With transition-state theory on optB88-vdW//r2SCAN+rVV10, we obtain for the reaction butanal → C4H8O* (in which the surface's Si-N bond parts) on amorphous Si$_3$N$_4$ with surface densities of 4.3 NH$_2$ and 4.3 NH per nm² (1.16 nm² periodic slab, gas held at 10 Pa) (remark: r2SCAN+rVV10 missed its lab check on sticking probabilities; its edge-sharing tetrahedra may be unusually reactive; one patch of a glass that a learned potential made; the product can fall back, so it assumes a further step that takes 1 s; the slab has a lower form) a log10 of the site-normalised net rate (s⁻¹) at 150 °C, parallel reactions not considered of -3.9, a log10 of the site-normalised net rate (s⁻¹) at 250 °C, parallel reactions not considered of -3.5, a log10 of the site-normalised net rate (s⁻¹) at 350 °C, parallel reactions not considered of -3.5 and a log10 of the site-normalised net rate (s⁻¹) at 450 °C, parallel reactions not considered of -4.8.
Calculations on the reaction Mo(CO)6 → Mo(CO)5* + CO at a full inhibitor layer of trichloro(propyl)silane (bound by Si(nPr)Cl3 + H* → SiC3H7Cl2* + HCl; 2.7 per nm²), less one molecule per cell, on amorphous Al$_2$O$_3$ with 7.2 OH/nm² (1.11 nm² periodic slab, gas held at 10 Pa) with transition-state theory on r2SCAN+rVV10 (remark: not checked against measurements; an unconfirmed saddle; one patch of a glass that a learned potential made; the separated products may be too high; the slab has a lower form; with estimated vibrations) yield a log10 of the site-normalised net rate (s⁻¹) at 150 °C, parallel reactions not considered of -9.6, a log10 of the site-normalised net rate (s⁻¹) at 250 °C, parallel reactions not considered of -7.9 and a log10 of the site-normalised net rate (s⁻¹) at 350 °C, parallel reactions not considered of -6.8.
Calculations on the reaction [C4H9S]* + AlMe2(OiPr) → Me* + [C4H9S]AlMe(OiPr) (AlMe2(OiPr) = isopropoxodimethylaluminium) at a full inhibitor layer of butanethiol (bound by BuSH → C4H9S* + ½ H2; 5.7 per nm²) on bare Ru(0001) (1.57 nm² cell, gas at 10 Pa) with transition-state theory on rev-vdW-DF2//r2SCAN+rVV10 (remark: not checked against measurements; from a constrained structure, not a true saddle; with estimated vibrations) yield a log10 of the site-normalised net rate (s⁻¹) at 150 °C, parallel reactions not considered of -27.3, a log10 of the site-normalised net rate (s⁻¹) at 250 °C, parallel reactions not considered of -22.6 and a log10 of the site-normalised net rate (s⁻¹) at 350 °C, parallel reactions not considered of -19.3.
With transition-state theory on r2SCAN+rVV10, we obtain for the reaction Ru(tmm)(CO)3 → C7H5O3Ru* + H* (by C-H scission; Ru(tmm)(CO)3 = tricarbonyl(trimethylenemethane)ruthenium) at a full inhibitor layer of (dimethylamino)trimethylsilane (bound by SiMe3(NMe2) → SiC5H14N* + ½ H2; 2.0 per nm²) on bare W(110) (1.48 nm² cell, gas at 10 Pa) (remark: not checked against measurements; assumes that the H is carried off; with estimated vibrations) a log10 of the site-normalised net rate (s⁻¹) at 150 °C, parallel reactions not considered of -6.1, a log10 of the site-normalised net rate (s⁻¹) at 250 °C, parallel reactions not considered of -5.6 and a log10 of the site-normalised net rate (s⁻¹) at 350 °C, parallel reactions not considered of -5.2.
Calculations on the reaction OctSH → SH* + C8H17* (OctSH = 1-octanethiol) on clean copper (111) surface (1.48 nm² periodic slab, gas held at 10 Pa) with transition-state theory on rev-vdW-DF2//r2SCAN+rVV10 (remark: this method missed its lab check on sticking probabilities; the product can fall back, so it assumes a further step that takes 1 s; with estimated vibrations) yield a log10 of the site-normalised net rate (s⁻¹) at 150 °C, parallel reactions not considered of -2.8, a log10 of the site-normalised net rate (s⁻¹) at 250 °C, parallel reactions not considered of -5.0, a log10 of the site-normalised net rate (s⁻¹) at 350 °C, parallel reactions not considered of -6.7 and a log10 of the site-normalised net rate (s⁻¹) at 450 °C, parallel reactions not considered of -7.9.
Calculations on the reaction [C2H3O2]* + HfCp2Me2 → Me* + [C2H3O2]Hf(C5H5)2Me* (HfCp2Me2 = bis(cyclopentadienyl)dimethylhafnium) at a full inhibitor layer of acetic acid (bound by AcOH + OH* → C2H3O2* + H2O; 6.7 per nm²) on amorphous HfO$_2$ with 6.7 OH/nm² (1.19 nm² periodic slab, gas held at 10 Pa) with transition-state theory on optB88-vdW//r2SCAN+rVV10 (remark: not checked against measurements; from a constrained structure, not a true saddle; one patch of a glass that a learned potential made; the product can fall back, so it assumes a further step that takes 1 s; with estimated vibrations) yield a log10 of the site-normalised net rate (s⁻¹) at 150 °C, parallel reactions not considered of -24.7, a log10 of the site-normalised net rate (s⁻¹) at 250 °C, parallel reactions not considered of -23.0 and a log10 of the site-normalised net rate (s⁻¹) at 350 °C, parallel reactions not considered of -21.8.
With transition-state theory on r2SCAN+rVV10, we obtain for the reaction Hf(NMe2)4 → C8H23HfN4* + H* (by C-H scission, with the H going to the surface's N; Hf(NMe2)4 = tetrakis(dimethylamido)hafnium) on clean TiN (100) facet (1.16 nm² periodic slab, gas held at 10 Pa) (remark: this method missed its lab check on sticking probabilities; crowded by its periodic images; the product can fall back, so it assumes a further step that takes 1 s; with estimated vibrations) a log10 of the site-normalised net rate (s⁻¹) at 150 °C, parallel reactions not considered of -13.1, a log10 of the site-normalised net rate (s⁻¹) at 250 °C, parallel reactions not considered of -10.9, a log10 of the site-normalised net rate (s⁻¹) at 350 °C, parallel reactions not considered of -9.4 and a log10 of the site-normalised net rate (s⁻¹) at 450 °C, parallel reactions not considered of -8.4.
Calculations on the reaction C6H11O* + H2 → C6H12O + H* at a full inhibitor layer of 3-hexyne (bound by hexyne + H* → C6H11*; 2.7 per nm²) on amorphous TiO$_2$ with 4.1 OH/nm² (1.46 nm² periodic slab, gas held at 10 Pa) with transition-state theory on optB88-vdW//r2SCAN+rVV10 (remark: r2SCAN+rVV10 missed its lab check on layers' densities and losses; one patch of a glass that a learned potential made; the loss may only thin the layer) yield a log10 of the site-normalised net rate (s⁻¹) at 150 °C, parallel reactions not considered of -21.3, a log10 of the site-normalised net rate (s⁻¹) at 250 °C, parallel reactions not considered of -15.8, a log10 of the site-normalised net rate (s⁻¹) at 350 °C, parallel reactions not considered of -12.1 and a log10 of the site-normalised net rate (s⁻¹) at 450 °C, parallel reactions not considered of -9.5.
With transition-state theory on rev-vdW-DF2//r2SCAN+rVV10, we obtain for the reaction O-[C5H13O2Si]* + MoF6 → O-MoF5* + [C5H13O2Si]F at a full inhibitor layer of trimethoxy(propyl)silane (bound by Si(nPr)(OMe)3 + H* → SiC5H13O2* + CH4O; 2.8 per nm²) on amorphous SiO$_2$ with 4.1 OH/nm² (1.45 nm² periodic slab, gas held at 10 Pa) (remark: not checked against measurements; an unconfirmed saddle; one patch of a glass that a learned potential made; the slab has a lower form; with estimated vibrations) a log10 of the site-normalised net rate (s⁻¹) at 250 °C, parallel reactions not considered of -12.7, a log10 of the site-normalised net rate (s⁻¹) at 400 °C, parallel reactions not considered of -9.7 and a log10 of the site-normalised net rate (s⁻¹) at 550 °C, parallel reactions not considered of -7.7.
Calculations on the reaction Hf(OtBu)4 → Hf(OtBu)3* + OtBu* (with further changes of bonds; Hf(OtBu)4 = tetrakis(tert-butoxo)hafnium) on Cu2O(100) with 5.6 bridging OH per nm² (a model of copper's native oxide) (1.43 nm² cell, gas at 10 Pa) with transition-state theory on HSE06-D3(BJ)//r2SCAN+rVV10 (remark: r2SCAN+rVV10 missed its lab check on sticking probabilities; crowded by its periodic images; includes a rearrangement of the surface; other bonds change too; the product can fall back, so it assumes a further step that takes 1 s; with estimated vibrations) yield a log10 of the site-normalised net rate (s⁻¹) at 150 °C, parallel reactions not considered of -0.9, a log10 of the site-normalised net rate (s⁻¹) at 250 °C, parallel reactions not considered of -4.4, a log10 of the site-normalised net rate (s⁻¹) at 350 °C, parallel reactions not considered of -6.8 and a log10 of the site-normalised net rate (s⁻¹) at 450 °C, parallel reactions not considered of -8.5.
Calculations on the reaction HfCl4 → HfCl3* + Cl* on bare WC(0001), ending in W (0.88 nm² cell, gas at 10 Pa) with transition-state theory on optB88-vdW//r2SCAN+rVV10 (remark: r2SCAN+rVV10 missed its lab check on sticking probabilities; a higher saddle may lie on the way; a lower, reacted state exists; an upper limit; no saddle was found; the adsorbed molecule has a nearly broken bond) yield a log10 of the site-normalised net rate (s⁻¹) at 150 °C, parallel reactions not considered of 4.2, a log10 of the site-normalised net rate (s⁻¹) at 250 °C, parallel reactions not considered of 4.1, a log10 of the site-normalised net rate (s⁻¹) at 350 °C, parallel reactions not considered of 4.1 and a log10 of the site-normalised net rate (s⁻¹) at 450 °C, parallel reactions not considered of 2.8.
Calculations on the reaction Ge-H* + SiH3Me → Ge-SiH2Me* + H2 (SiH3Me = methylsilane) on 2×1 reconstruction of the Si$_{0.5}$Ge$_{0.5}$ (100) surface terminated with one hydrogen per dimerized atom (1.22 nm² periodic slab, gas held at 10 Pa) with transition-state theory on r2SCAN+rVV10 (remark: this method missed its lab check on sticking probabilities; one random arrangement of the alloy) yield a log10 of the site-normalised net rate (s⁻¹) at 150 °C, parallel reactions not considered of -19.6, a log10 of the site-normalised net rate (s⁻¹) at 250 °C, parallel reactions not considered of -15.5, a log10 of the site-normalised net rate (s⁻¹) at 350 °C, parallel reactions not considered of -12.7 and a log10 of the site-normalised net rate (s⁻¹) at 450 °C, parallel reactions not considered of -10.7.